Computed values

Q: What does DFT (PBEsol) give for Mg₂C (space group Fm-3m, #225) (uniaxial strain ∥ [001]: -3.6%)?
A: The mass per unit volume is 2.615 g/cm³, the mean nearest-neighbor separation is 2.322 Å, the smallest first-neighbour distance of carbon is 2.322 Å, the longest C–neighbour distance in the first coordination sphere is 2.322 Å and the mean transverse strain ε_trans is 0.061 %.
As measured, unstrained Mg2C (cubic, Fm-3m) has a density of 2.503 g/cm³.

Task: estimate the PBE+D3(BJ) result for ZnTiO₂Cl₂ (space group Pmm2, #25).
Answer: mass per unit volume 3.584 g/cm³, mean nearest-neighbor separation 2.094 Å, a-axis lattice constant 3.341 Å, length of lattice vector b 3.717 Å, cell parameter along the c axis 8.062 Å and mean distance between the zinc site and the 6 closest atoms 2.273 Å

Q: What does DFT (PBEsol) give for YAg₂B₂C (space group I4/mmm, #139)?
A: The mass per unit volume is 7.019 g/cm³, the mean nearest-neighbor separation is 1.946 Å, the a-axis lattice constant is 3.732 Å, the cell parameter along the c axis is 11.49 Å and the mean distance between the silver site and the 4 closest atoms is 2.349 Å.

Q: What does DFT (PBE) give for PbTiO₂S (space group P4/mmm, #123)?
A: The mass per unit volume is 6.742 g/cm³, the mean nearest-neighbor separation is 2.251 Å, the a-axis lattice constant is 3.969 Å, the cell parameter along the c axis is 4.988 Å and the mean distance between the titanium site and the 4 closest atoms is 1.985 Å.

Task: estimate the PBE+D3(BJ) result for InS (space group R3m, #160).
Answer: mass per unit volume 4.658 g/cm³, mean nearest-neighbor separation 2.533 Å, a-axis lattice constant 3.880 Å, cell parameter along the c axis 24.10 Å and mean distance between the sulfur site and the 3 closest atoms 2.533 Å
When InS (orthorhombic, Pnnm) is measured, the density is 5.2 g/cm³ (298 K).

Task: estimate the DFT (PBE) result for LiNbO2 (space group P-3m1).
Answer: mass per unit volume 4.965 g/cm³, mean nearest-neighbor separation 2.052 Å, a-axis lattice constant 2.947 Å and cell parameter along the c axis 23.44 Å

Q: What does DFT (PBE) give for hcp Y (space group P63/mmc)?
A: The mass per unit volume is 4.497 g/cm³, the mean nearest-neighbor separation is 3.538 Å, the a-axis lattice constant is 3.653 Å, the cell parameter along the c axis is 5.680 Å and the mean distance between the yttrium site and the 12 closest atoms is 3.596 Å.
In the lab, it shows a density of 4.47 g/cm³ and a = 3.648, c = 5.732 Å (α, 298 K).

Q: What does DFT (PBEsol) give for alpha-Bi?
A: The mass per unit volume is 10.09 g/cm³, the mean nearest-neighbor separation is 3.079 Å, the a-axis lattice constant is 4.527 Å, the cell parameter along the c axis is 11.62 Å and the mean distance between the bismuth site and the 3 closest atoms is 3.079 Å.
Experiment gives Bi (R-3m) a density of 9.78 g/cm³ (printed as specific gravity) and a = 4.546, c = 11.86 Å (hex).